With LAK on r2SCAN geometries, we obtain for an O atom (bonded to 1 Ga and 2 Zn; 3.78 Å from the defect) at interstitial H (charge -1; as a hydroxyl; nearest metals Ga at 2.4 Å, Zn at 2.4 Å, Zn at 2.5 Å, Ga at 3.0 Å and Ga at 3.4 Å) in non-crystalline Ga-Zn oxide of metal composition Ga:Zn = 2:1 (remark: such values missed their lab check; a learned potential made the glass; metals trap two of the electrons; includes a lasting rearrangement of the glass) an oxygen-17 quadrupolar coupling C_Q of 4.13 MHz.

With HSE06 (relaxed in HSE06), we obtain for V_O defect in amorphous In-Nb oxide, In/Nb = 5/1 (mean over sites, Fermi level at the conduction band minimum, against ½O2) (remark: a learned potential made the glass; not checked against measurements; single trapped electrons weren't searched, and may be lower in hybrids) an energy required to form the defect in charge state +2 of 3.06 eV.

With HSE06 on r2SCAN geometries, we obtain for an O atom (bonded to 3 In and 1 Zn at 2.04 to 2.26 Å) in amorphous indium gallium zinc oxide with an atomic ratio of In:Ga:Zn = 2:1:1 (defect-free, quenched sample 8) (remark: such values missed their lab check; a learned potential made the glass) an oxygen-17 quadrupolar coupling C_Q of -3.76 MHz.

Calculations on Au on Ti's site in rutile TiO2 (space group P42/mnm) (charge -3) with r2SCAN yield an average Bader charge of 2 O atoms 2.1 Å from the defect center of -1.06 e, an average Bader charge of 4 O atoms 2.3 Å from the defect center of -1.06 e, a Bader charge of one Ti atom 2.9 Å from the defect center of 2.31 e, a Bader charge of one Ti atom 3.0 Å from the defect center of 2.31 e, an average Bader charge of 4 O atoms 3.5 Å from the defect center of -1.19 e and an average Bader charge of 4 Ti atoms 3.6 Å from the defect center of 2.30 e.

With PBEsol ΔSCF on r2SCAN+rVV10 geometries, we obtain for a Cl atom (in Cl4Mo; bonded to Mo, and to Au of the surface; one of 2 alike) of the adsorbed product of the step MoCl5 → MoCl4* + Cl* on bare Au(111) (coverage 0.86 per nm²) (remark: not checked against measurements; the real surface's full reconstruction is left out; the product may have lower forms) a ΔBE(Cl 2p3/2) vs. Cl bonded to H in HCl(g) (adsorbate-free surface work function Φ added) of -4.37 eV.

Calculations on an In atom (bonded to 6 O; to 5 O without the defect; 3.16 Å from the defect) at an O vacancy holding one H (charge -1; as H on metal; the missing O was bonded to 2 In and 2 Zn; nearest metals In at 1.6 Å, In at 2.0 Å, Zn at 2.1 Å, Zn at 3.2 Å and Zn at 3.5 Å) in amorphous indium gallium zinc oxide with an atomic ratio of In:Ga:Zn = 5:1:3 with LAK on r2SCAN geometries (remark: such values missed their lab check, which had only other elements; a learned potential made the glass; metals trap two of the electrons, and in HSE06 such forms are almost never as stable as charge +1; the sign means little, as η is near 1) yield a nuclear quadrupole interaction constant C_Q(¹¹⁵In) of -323 MHz.

With rev-vdW-DF2, we obtain for the reaction AlH3(N(CH3)3)* → AlH2(N(CH3)3)* + H* on Mo(110) precovered with 2.3 (Cp) per nm² (1.75 nm² cell) a breaking Al-H bond distance at the TS of 2.21 Å, a transition-state imaginary-mode wavenumber with immobile slab atoms, sign dropped of 369 1/cm, a q_ads(TS), net Bader charge of -0.04 e and a ZPE difference between transition state and initial state of -0.06 eV.

With HSE06-D3//r2SCAN+rVV10, we obtain for ZnEt2 adsorbed on bare rutile GeO2(110) (coverage 0.93 per nm², reacted: split into ZnC2H5 (on O) and C2H5 (on Ge), 1 Zn-C bond opened) (remark: not checked against measurements; depends on the slab's thickness; other products may be lower) an adsorption energy of the reacted state relative to the gas-phase molecule (negative if exothermic) of -2.86 eV.